DFT results

Zn11MgY (No. 12) was studied in DFT-r2SCAN, where its per-atom electron population of the occupied Y(4d) states equals 3.1, its mean energy of the filled yttrium 4d states measured from the Fermi level equals -2.03 eV, its per-atom electron population of the occupied Zn(3d) states equals 10 and its mean energy of the filled zinc 3d states measured from the Fermi level equals -7.74 eV.